First-principles data

LAK run on K4IBrCl2F4 [Amm2] (remark: doubtful: it includes the strain energy of another functional's geometry) finished: formation energy = -2.11 eV per atom
DFT (PBEsol) run on α-cristobalite GeO2 [P41212] finished: formation energy = -1.65 eV per atom [lab value: GeO2 (phase not stated): formation enthalpy = -580 kJ/mol, or -2.004 eV/atom (298 K)]
DFT (r2SCAN) run on CuInSe2 (copper indium diselenide) [P-4m2] finished: formation energy = -0.56 eV per atom [lab value: CuInSe2 (I-42d): formation enthalpy = -200 kJ/mol]
r2SCAN+SOC run on Nb3WC2N2 [Pmm2] (remark: doubtful: it includes the strain energy of another functional's geometry) finished: formation energy = -0.67 eV per atom
DFT (PBEsol) run on MgBaSi [P4/nmm] finished: formation energy = 0.17 eV per atom
TM run on Rb2ZnGeSe4 [I-42m] finished: formation energy = -0.86 eV per atom
PET-OMAD-S+D3(BJ) (machine-learned potential) run on As3P [P-1] finished: formation energy = 0.06 eV per atom
PBEsol+D3(BJ) run on Si3GeS4Se4 [P1] (remark: doubtful: it includes the strain energy of another functional's geometry) finished: formation energy = -0.48 eV per atom